Simulation summary

LAK on r2SCAN geometries predicts that an In atom (neighbours O at 1.99, 2.06, 2.14, 2.14 and 2.51 Å; nearest metal In at 3.13 Å; 2.62 Å from the defect) at interstitial H (charge 0; as H on metal; nearest metals Zn at 1.7 Å, In at 2.6 Å, In at 2.8 Å, In at 3.0 Å and Ga at 3.2 Å) in amorphous InGaZnO4 of low density (4.75 g/cm³) (remark: a learned potential made the glass; the structure isn't a minimum in HSE06; this form is never the stable one in HSE06) has a net s spin on the atom (in its PAW sphere) of -0.004 electrons, a net p spin on the atom (in its PAW sphere) of -0.004 electrons and a net d spin on the atom (in its PAW sphere) of 0.002 electrons.